an H2O impurity (one molecule, intact or as two OH) in amorphous 5:1:3 In-Ga-Zn oxide (at a site beside a void where it rests at charge 0 as two hydroxyls, with O bonded to In at 2.15 Å, In at 2.31 Å, and O bonded to Zn at 2.25 Å, In at 2.35 Å, In at 2.42 Å) was studied in DFT-r2SCAN (remark: a learned potential made the glass; not checked against measurements, and a related check on crystals missed; one site in one model; includes a lasting rearrangement of the glass), where its energy of two hydroxyls relative to the intact molecule equals -1.22 eV. Within transition-state theory with Eckart tunneling on PW6B95-D3(BJ)//ωB97X-D3(BJ), the homogeneous gas reaction Ga(CH3)3 + CH3 → Ga(CH2)(CH3)2 + CH4 (abstraction route) is found to have a base-10 logarithm of the limiting high-pressure rate constant k∞ in cm³ molecule⁻¹ s⁻¹ at 100 °C of -16.8, a base-10 logarithm of the limiting high-pressure rate constant k∞ in cm³ molecule⁻¹ s⁻¹ at 200 °C of -15.9, a base-10 logarithm of the limiting high-pressure rate constant k∞ in cm³ molecule⁻¹ s⁻¹ at 300 °C of -15.3 and a base-10 logarithm of the limiting high-pressure rate constant k∞ in cm³ molecule⁻¹ s⁻¹ at 400 °C of -14.8. Within transition-state theory on optB88-vdW//r²SCAN+rVV10, the reaction [C3H7O]* + Ru(EtCp)2 → EtCp* + [C3H7O]Ru(EtCp) (Ru(EtCp)2 = bis(ethylcyclopentadienyl)ruthenium) at a full inhibitor layer of isopropanol (bound by iPrOH → C3H7O* + ½ H2; 5.0 per nm²), less one molecule per cell, on bare TiN(100) (1.78 nm² cell, gas at 10 Pa) (remark: not checked against measurements; from a constrained structure, not a true saddle; the final products' energy is unknown; with estimated vibrations) is found to have a log10 of the net rate per site in s⁻¹ at 150 °C, ignoring competing reactions of -59.6, a log10 of the net rate per site in s⁻¹ at 250 °C, ignoring competing reactions of -48.4 and a log10 of the net rate per site in s⁻¹ at 350 °C, ignoring competing reactions of -40.8. The reaction O-H* + Ru(tmm)(CO)3 → O-Ru(CO)3(tmm·H)* (Ru(tmm)(CO)3 = tricarbonyl(trimethylenemethane)ruthenium) at a full inhibitor layer of (dimethylamino)trimethylsilane (bound by SiMe3(NMe2) + H* → SiC3H9* + C2H7N; 2.0 per nm²), less one molecule per cell, on (0001) surface of β-Si3N4 with 6.0 OH and 6.0 NH groups per square nanometre (1.50 nm² cell, gas at 10 Pa) was studied in transition-state theory on ωB97M-V//r²SCAN+rVV10 (remark: not checked against measurements; the slab has a lower form; with estimated vibrations), where its Arrhenius activation energy of the reaction from the adsorbed state at 250 °C equals 1.41 eV, its log10 of the forward rate constant from the adsorbed state (s⁻¹) at 250 °C equals -1.0, its log10 of the rate constant of the reverse reaction in s⁻¹ at 250 °C equals 0.5 and its log10(r_fwd / s⁻¹) per site at 250 °C, reverse reaction neglected equals -8.1. interstitial F in a stack of monoclinic HfO2(010) sandwiched between TiN(001) electrodes (2.3 Å inside the electrode from interface 1, 9.4×10¹³ per cm²) was studied in DFT-r2SCAN (remark: one site in one model; the defect moves or rebonds away from this site), where its shortest bond length of the F atom, to Ti equals 2.18 Å and its Bader effective charge of the F atom (negative = electrons gained) equals -0.87 e. Within DFT-r2SCAN, Sn on Ru's site in amorphous Ru50Ta50 (mean over sites) (remark: not checked against measurements; a learned potential made the glass; only 2 sites gave a value) is found to have a substitution energy relative to bulk Sn and bulk Ru of 0.55 eV. Cr replacing Si (CrSi) in 4H-CSi (in its lowest form at each charge) was studied in DFT-r2SCAN (remark: not checked against measurements), where its P_min (q = 0), lowest principal value of the elastic dipole tensor Pij (P > 0 for expansion) equals 3.2 eV, its P2 (q = 0), elastic dipole tensor eigenvalue with P1 ≤ P2 ≤ P3 (positive for expansion) equals 4.7 eV and its largest principal value of the elastic dipole tensor in charge state 0 (positive for lattice expansion) equals 4.7 eV. an adlayer of Me-amd on Ni-terminated δ-Ni2Si(100) (axes b < a < c) (1.57 nm² cell, Me-amd: N,N'-dimethylacetamidinate) was studied in RPBE//rev-vdW-DF2 (remark: not checked against measurements), where its adlayer energy of formation normalized per adsorbate, 0.6 adsorbates per nm², reference gases CH4, NH3 and H2 equals 4.82 eV, its adlayer energy of formation normalized per adsorbate, 1.3 adsorbates per nm², reference gases CH4, NH3 and H2 equals 4.90 eV, its adlayer energy of formation normalized per adsorbate, 1.9 adsorbates per nm², reference gases CH4, NH3 and H2 equals 5.00 eV, its adlayer energy of formation normalized per adsorbate, 2.5 adsorbates per nm², reference gases CH4, NH3 and H2 equals 5.01 eV, its adlayer energy of formation normalized per adsorbate, 3.2 adsorbates per nm², reference gases CH4, NH3 and H2 equals 5.26 eV and its adlayer energy of formation normalized per adsorbate, 3.8 adsorbates per nm², reference gases CH4, NH3 and H2 equals 5.60 eV.